Simulation summary

HF adsorbed on the hydroxylated (10-10) surface of wurtzite ZnO carrying 3.0 terminal OH, 3.0 bridging OH and 3.0 H2O per nm², molecular adsorption, coverage 0.75 nm⁻²; ωB97M-V//r2SCAN+rVV10 (remark: not checked against measurements; at best metastable, as a reacted form is lower in r2SCAN+rVV10); adsorbate binding energy Eb (more negative = stronger binding) -0.73 eV
SiH4 adsorbed on β-Si3N4(0001) with 6.0 Si-H and 6.0 NH per nm², coverage 0.67 per nm², intact; RPBE-D3//r2SCAN+rVV10 (remark: not checked against measurements); adsorbate binding energy Eb (more negative = stronger binding) -0.25 eV